Q: What does r²SCAN give for Hf2NiZn [P4/mmm]?
A: The electric field gradient V_zz at Hf is -0.69 ×10²¹ V/m², the electric field gradient asymmetry η at the hafnium nucleus is 0.00, the modulus of the hafnium nuclear quadrupole coupling e²Qq/h is 56.3 MHz, the highest nuclear quadrupole resonance frequency of hafnium is 12.1 MHz, the electric field gradient V_zz at Ni is -1.40 ×10²¹ V/m² and the electric field gradient asymmetry η at the nickel nucleus is 0.00.

Q: What does r2SCAN shifted to the HSE06 gap give for NaLi5Cl6 [C2/m]?
A: The lowest photon energy with direct absorption coefficient α_dir ≥ 1 μm⁻¹ is 7.46 eV, the calculated absorption onset energy minus bandgap is 0.01 eV, the lowest photon energy with direct absorption coefficient α_dir ≥ 10 μm⁻¹ is 8.01 eV, the α_dir(589 nm) is 0.00 per μm and the theoretical maximum power conversion efficiency of a 0.5 μm thick solar cell from direct absorption is 0.0 %.

Task: estimate the r2SCAN+U result for Sn2MoO6 [P321].
Answer: density 6.72 g/cm3

Q: What does r²SCAN give for manganese titanium selenide (MnTi₂Se₄) [C2/m]?
A: The manganese site moment is 4.24 Bohr magnetons and the titanium site moment is -0.65 Bohr magnetons.

Task: estimate the r²SCAN result for intermetallic Y₆CoRh₅ [Cmmm].
Answer: net magnetization 0.0 μB/atom

Task: estimate the r²SCAN result for intermetallic CaAuZn₄ [Cmcm].
Answer: average volume per atom 18 Å3/atom

Q: What does r²SCAN give for yttrium nickel gallium silicide (Y₂Ni₄Ga₃Si) [P4̄m2]?
A: The Ga 4p PDOS per atom integrated over occupied states is 2.5, the occupied Ga 4p band centre relative to E_F is -2.92 eV, the Si 3p PDOS per atom integrated over occupied states is 3.0 and the occupied Si 3p band centre relative to E_F is -3.60 eV.

Q: What does r2SCAN+U give for rubidium nickel indium fluoride (Rb₂Ni₃InF₁₂) [R3̄m]?
A: The average net Bader charge per Rb atom is 0.94 e, the average net Bader charge per Ni atom is 1.60 e, the average net Bader charge per In atom is 2.19 e and the average net Bader charge per F atom is -0.74 e.